Formula & Space group & Method & Result \\
\hline
Mn$_{2}$CrSe$_{6}$ & C2/m, No. 12 & r2SCAN+rVV10 & average net Bader charge per Mn atom 1.13 e; average net Bader charge per Cr atom 1.22 e; average net Bader charge per Se atom -0.58 e \\
Ni$_{5}$InSb & P4/mmm, No. 123 & r²SCAN & average net Bader charge per Ni atom -0.14 e; average net Bader charge per In atom 0.53 e; average net Bader charge per Sb atom 0.19 e \\
orthorhombic SrCdGeSe4 & Ama2 & r2SCAN+rVV10 & average net Bader charge per Sr atom 1.55 e; average net Bader charge per Cd atom 0.82 e; average net Bader charge per Ge atom 1.04 e; average net Bader charge per Se atom -0.85 e \\
Mg2Cu6As5 & I4/mmm & r²SCAN & average net Bader charge per Mg atom 1.66 e; average net Bader charge per Cu atom 0.19 e; average net Bader charge per As atom -0.90 e \\
BaCu$_{4}$SbP$_{2}$ & P4/mmm, No. 123 & r²SCAN & average net Bader charge per Ba atom 1.36 e; average net Bader charge per Cu atom 0.16 e; average net Bader charge per Sb atom -0.08 e; average net Bader charge per P atom -0.95 e \\
LaMnIrSi$_{2}$ & I$\bar{4}$m2, No. 119 & r²SCAN & average net Bader charge per La atom 1.51 e; average net Bader charge per Mn atom 0.54 e; average net Bader charge per Ir atom -1.61 e; average net Bader charge per Si atom -0.22 e \\
half-Heusler ScPtSb & F$\bar{4}$3m, No. 216 & r²SCAN & average net Bader charge per Sc atom 1.65 e; average net Bader charge per Pt atom -1.59 e; average net Bader charge per Sb atom -0.06 e \\
Hf$_{4}$CoGa & I422, No. 97 & r²SCAN & average net Bader charge per Hf atom 0.78 e; average net Bader charge per Co atom -1.50 e; average net Bader charge per Ga atom -1.63 e \\
Ca$_{2}$Pt$_{4}$Zn$_{3}$Al & P$\bar{4}$m2, No. 115 & r²SCAN & average net Bader charge per Ca atom 1.47 e; average net Bader charge per Pt atom -1.45 e; average net Bader charge per Zn atom 0.33 e; average net Bader charge per Al atom 1.87 e \\
YMgZr & Pmmn & r²SCAN & average net Bader charge per Y atom 0.97 e; average net Bader charge per Mg atom -0.43 e; average net Bader charge per Zr atom -0.54 e \\
Ti$_{5}$InSb$_{2}$ & I4/mcm, No. 140 & r²SCAN & average net Bader charge per Ti atom 0.94 e; average net Bader charge per In atom -1.27 e; average net Bader charge per Sb atom -1.72 e \\
SrCaNi$_{2}$P$_{2}$ & P$\bar{3}$m1, No. 164 & r²SCAN & average net Bader charge per Sr atom 1.37 e; average net Bader charge per Ca atom 1.42 e; average net Bader charge per Ni atom -0.27 e; average net Bader charge per P atom -1.13 e \\
CuRuO$_{4}$ & P2$_{1}$/c, No. 14 & r2SCAN+U & average net Bader charge per Cu atom 1.30 e; average net Bader charge per Ru atom 2.25 e; average net Bader charge per O atom -0.89 e \\
ThPd6Pb & P4/mmm & r²SCAN & average net Bader charge per Th atom 1.81 e; average net Bader charge per Pd atom -0.40 e; average net Bader charge per Pb atom 0.59 e \\
NaLiCO$_{3}$ & P$\bar{6}$, No. 174 & r²SCAN & average net Bader charge per Na atom 0.89 e; average net Bader charge per Li atom 0.90 e; average net Bader charge per C atom 2.36 e; average net Bader charge per O atom -1.38 e \\
KMgAsI$_{6}$ & P312, No. 149 & r2SCAN+rVV10 & average net Bader charge per K atom 0.83 e; average net Bader charge per Mg atom 1.68 e; average net Bader charge per As atom 0.69 e; average net Bader charge per I atom -0.53 e \\
Na$_{2}$NpTi$_{2}$S$_{6}$ & C2/m, No. 12 & r²SCAN & average net Bader charge per Na atom 0.87 e; average net Bader charge per Np atom 1.94 e; average net Bader charge per Ti atom 1.77 e; average net Bader charge per S atom -1.20 e \\
Mg$_{2}$Zn$_{17}$ & R$\bar{3}$m, No. 166 & r²SCAN & average net Bader charge per Mg atom 1.61 e; average net Bader charge per Zn atom -0.19 e \\
Pu$_{2}$H$_{2}$Br$_{3}$Cl & P3m1, No. 156 & r2SCAN+rVV10 & average net Bader charge per Pu atom 1.85 e; average net Bader charge per H atom -0.57 e; average net Bader charge per Br atom -0.63 e; average net Bader charge per Cl atom -0.69 e \\
Ti$_{3}$NbIn$_{2}$C$_{2}$ & P3m1, No. 156 & r²SCAN & average net Bader charge per Ti atom 1.48 e; average net Bader charge per Nb atom 1.16 e; average net Bader charge per In atom -0.74 e; average net Bader charge per C atom -2.06 e \\
AgAu5 & Cmmm & r²SCAN & average net Bader charge per Ag atom 0.30 e; average net Bader charge per Au atom -0.06 e \\
Y$_{10}$OsAl$_{3}$ & P6$_{3}$/mmc, No. 194 & r²SCAN & average net Bader charge per Y atom 1.00 e; average net Bader charge per Os atom -3.36 e; average net Bader charge per Al atom -1.92 e \\
La5Nb2O12 & C2/m & r²SCAN & average net Bader charge per La atom 2.16 e; average net Bader charge per Nb atom 2.62 e; average net Bader charge per O atom -1.34 e \\
ZnMnN & R3m, No. 160 & r²SCAN & average net Bader charge per Zn atom 0.19 e; average net Bader charge per Mn atom 1.12 e; average net Bader charge per N atom -1.30 e \\
Ba$_{2}$Ni$_{3}$Ge$_{2}$ & Pmma, No. 51 & r²SCAN & average net Bader charge per Ba atom 1.08 e; average net Bader charge per Ni atom -0.30 e; average net Bader charge per Ge atom -0.63 e \\
Ca3Ni6Pd2Pt & R-3m & r²SCAN & average net Bader charge per Ca atom 1.34 e; average net Bader charge per Ni atom -0.27 e; average net Bader charge per Pd atom -0.57 e; average net Bader charge per Pt atom -1.27 e \\
C$_{17}$H$_{15}$BrF$_{3}$NO$_{3}$ & P2$_{1}$, No. 4 & r2SCAN+rVV10 & average net Bader charge per C atom 0.13 e; average net Bader charge per H atom 0.11 e; average net Bader charge per O atom -0.71 e; average net Bader charge per N atom 0.43 e; average net Bader charge per Br atom -0.08 e; average net Bader charge per F atom -0.68 e \\
La6MgGa & I4/mmm & r²SCAN & average net Bader charge per La atom 0.35 e; average net Bader charge per Mg atom -0.43 e; average net Bader charge per Ga atom -1.67 e \\
Y$_{3}$Fe$_{2}$CoNi$_{6}$ & R$\bar{3}$m, No. 166 & r²SCAN & average net Bader charge per Y atom 1.56 e; average net Bader charge per Fe atom 0.02 e; average net Bader charge per Co atom -0.59 e; average net Bader charge per Ni atom -0.69 e \\
C$_{5}$H$_{4}$AgF$_{3}$N$_{2}$O$_{3}$S & C2/c, No. 15 & r2SCAN+rVV10 & average net Bader charge per Ag atom 0.68 e; average net Bader charge per C atom 0.58 e; average net Bader charge per O atom -1.39 e; average net Bader charge per N atom -0.72 e; average net Bader charge per H atom 0.14 e; average net Bader charge per S atom 3.49 e \\
CsFeTiSe3 & P21/m & r2SCAN+rVV10 & average net Bader charge per Cs atom 0.79 e; average net Bader charge per Fe atom 0.73 e; average net Bader charge per Ti atom 1.65 e; average net Bader charge per Se atom -1.06 e \\
Ti$_{2}$Mn$_{3}$Al & P6$_{3}$/mmc, No. 194 & r²SCAN & average net Bader charge per Ti atom 1.15 e; average net Bader charge per Mn atom -0.91 e; average net Bader charge per Al atom 0.43 e \\